Simulation summary

1. trigonal VSiC2 [P3m1, #156]: DFT-LDA average DOS within approximately ±0.4 eV of the Fermi level 0.431 states/eV per atom
2. Nb2Se3Te [P3m1], Sb substituting for Se (site 1 of 3), under +1% of biaxial strain in the (0001) plane, 16.7% Sb: DFT-LDA average DOS within approximately ±0.4 eV of the Fermi level 0.776 states/eV per atom
3. orthorhombic ordered WGe0.75Si1.25 [Amm2, #38], Sn substituting for Ge (Sn_Ge) (site 2 of 3), 1/6 substitution: DFT (PBEsol) average DOS within approximately ±0.4 eV of the Fermi level 0.197 states/eV per atom
4. Li2InGa2As [P3m1], Ge substituting for Ga (next to 1 As, 3 In and 3 Li), 1 in 12: revPBE average DOS within approximately ±0.4 eV of the Fermi level 0.273 states/eV per atom
5. trigonal GeSi4C [P3m1, #156]: SCAN average DOS within approximately ±0.4 eV of the Fermi level 0.078 states/eV per atom
6. orthorhombic beryllium [Cmcm, #63]: DFT (PBE) average DOS within approximately ±0.4 eV of the Fermi level 0.066 states/eV per atom, Drude ħω_p (rms average over x, y and z) 5.634 eV, direction-averaged resistivity scaling figure of merit (ρ0λ) 19.57 10⁻¹⁶ Ω m²
7. Si5C3 [Pm]: PBEsol+D3(BJ) average DOS within approximately ±0.4 eV of the Fermi level 0.145 states/eV per atom
8. tetragonal PtIr2Au3 [P4mm, #99]: WC average DOS within approximately ±0.4 eV of the Fermi level 0.663 states/eV per atom